{"formula": "Hf3PdNiAuAl3", "sg": "P3, #143", "case": "neutral H interstitial (H_i), periodic cell with 27 atoms", "xc": "DFT (LDA)", "density of states within about 0.4 eV of the Fermi level [states/eV per atom]": 0.496}
{"formula": "SnSTe", "sg": "Imma, #74", "case": "neutral Sn monovacancy (V_Sn) (6-fold site), periodic cell with 36 atoms", "xc": "r²SCAN+rVV10", "density of states within about 0.4 eV of the Fermi level [states/eV per atom]": 0.193}
{"formula": "Ru3Co3Ge2Si4", "sg": "Amm2, #38", "case": "neutral Co on the Si site (Co_Si) (next to 4 Co, 2 Ge, 4 Ru and 4 Si), periodic cell with 36 atoms", "xc": "DFT-HSE06", "density of states within about 0.4 eV of the Fermi level [states/eV per atom]": 0.231, "spin polarisation near the Fermi level [%]": 37.17, "net spin moment of the cell [μB]": 11.93, "largest spin moment on one atom [μB]": 2.150}
{"formula": "Hf6MnAs2", "sg": "P31m, #157", "xc": "HSEsol", "density of states within about 0.4 eV of the Fermi level [states/eV per atom]": 0.439, "spin polarisation near the Fermi level [%]": -6.39, "largest spin moment on one atom [μB]": 2.872}
{"formula": "Nb2MoAl9", "sg": "C2/m, #12", "case": "Ga substitutional on Al (Ga_Al) (site 5 of 5), substitution level 1/27", "xc": "BLYP", "remark": "doubtful: the cells may differ in a second way, such as a distortion that only some of them made, so their differences needn't come from the stated change", "density of states within about 0.4 eV of the Fermi level [states/eV per atom]": 0.256, "net spin moment of the cell [μB]": 0.004, "largest spin moment on one atom [μB]": 0.000}
{"formula": "BaSrZnAl", "sg": "R3m, #160", "case": "K substitutional on Sr (K_Sr), substitution level 1/7", "xc": "DFT-HSE06", "density of states within about 0.4 eV of the Fermi level [states/eV per atom]": 0.774}
{"formula": "Zr6Bi2As", "sg": "P31m", "case": "Hf substituting for Zr (11-fold site), 1 in 18", "xc": "DFT-r2SCAN", "density of states within about 0.4 eV of the Fermi level [states/eV per atom]": 0.763}
{"formula": "Y2Zn6Ge3", "sg": "P31m", "case": "neutral Ge vacancy, 33-atom cell", "xc": "DFT-PBEsol", "density of states within about 0.4 eV of the Fermi level [states/eV per atom]": 0.270}
{"formula": "WCo2Al", "sg": "P4/mmm, #123", "case": "Mo substitutional on W (Mo_W), substitution level 1/8", "xc": "DFT-r2SCAN", "density of states within about 0.4 eV of the Fermi level [states/eV per atom]": 0.482}
{"formula": "PtTiNb2S8", "sg": "P3m1", "case": "neutral Nb vacancy (site 1 of 2), 36-atom cell", "xc": "r²SCAN+D3(BJ)", "density of states within about 0.4 eV of the Fermi level [states/eV per atom]": 0.388}
{"formula": "Hf6Ir5Rh", "sg": "P-1", "case": "neutral Ir vacancy (next to 7 Hf and 4 Ir), 24-atom cell", "xc": "MS-B86bl", "density of states within about 0.4 eV of the Fermi level [states/eV per atom]": 0.487}
{"formula": "NbV4In", "sg": "F-43m, #216", "xc": "HISS", "density of states within about 0.4 eV of the Fermi level [states/eV per atom]": 0.822}
{"formula": "K2N2F", "sg": "P-1, #2", "xc": "HISS", "density of states within about 0.4 eV of the Fermi level [states/eV per atom]": 0.315}
{"formula": "HfZr2TaS8", "sg": "C2/m, #12", "case": "P substitutional on S (P_S) (site 3 of 4), substitution level 1/16", "xc": "r²SCAN+D3(BJ)", "density of states within about 0.4 eV of the Fermi level [states/eV per atom]": 0.312}
{"formula": "Sc10Ge4N3", "sg": "I4/mmm, #139", "xc": "DFT-r2SCAN", "density of states within about 0.4 eV of the Fermi level [states/eV per atom]": 0.584}
{"formula": "TaPd6Te", "sg": "P4/mmm, #123", "case": "Fe substitutional on Pd (Fe_Pd) (next to 8 Pd and 4 Ta), substitution level 1/24", "xc": "DFT-r2SCAN", "density of states within about 0.4 eV of the Fermi level [states/eV per atom]": 0.507, "spin polarisation near the Fermi level [%]": -11.38, "net spin moment of the cell [μB]": 2.83, "largest spin moment on one atom [μB]": 3.068}
{"formula": "CaTi2O4", "sg": "Cmcm, #63", "case": "Sc substitutional on Ca (Sc_Ca), substitution level 1/6", "xc": "r²SCAN+D3(BJ)-ATM", "density of states within about 0.4 eV of the Fermi level [states/eV per atom]": 0.444}
{"formula": "Pd13Te3", "sg": "Fd-3m, #227", "case": "Cd substitutional on Pd (Cd_Pd) (next to 10 Pd and 4 Te), substitution level 1/26", "xc": "optB88-vdW", "density of states within about 0.4 eV of the Fermi level [states/eV per atom]": 0.607}
{"formula": "LaY3As4", "sg": "Cmmm, #65", "xc": "DFT-PBEsol", "density of states within about 0.4 eV of the Fermi level [states/eV per atom]": 0.131}
{"formula": "Bi6SbAs3Se4", "sg": "P1, #1", "xc": "DFT (LDA)", "density of states within about 0.4 eV of the Fermi level [states/eV per atom]": 0.313}
{"formula": "Y2AuIn8", "sg": "Cmmm, #65", "case": "neutral Au on the Y site (Au_Y), periodic cell with 33 atoms", "xc": "DFT (LDA)", "density of states within about 0.4 eV of the Fermi level [states/eV per atom]": 0.396}
{"formula": "Sr3PtGa3Ge2", "sg": "P31m", "xc": "r²SCAN+rVV10", "density of states within about 0.4 eV of the Fermi level [states/eV per atom]": 0.376}
{"formula": "LaCu2GaGe", "sg": "P4/nmm, #129", "case": "Al substitutional on Ga (Al_Ga), 25% Al doping", "xc": "r²SCAN+SOC", "density of states within about 0.4 eV of the Fermi level [states/eV per atom]": 0.385}
{"formula": "Pd4NiCuSn2", "sg": "Pmmm, #47", "xc": "DFT-PBEsol", "density of states within about 0.4 eV of the Fermi level [states/eV per atom]": 0.396, "shear modulus (Hill average) [GPa]": 60.49, "Young's modulus (Hill average) [GPa]": 162.5, "Poisson's ratio (Hill average)": 0.344}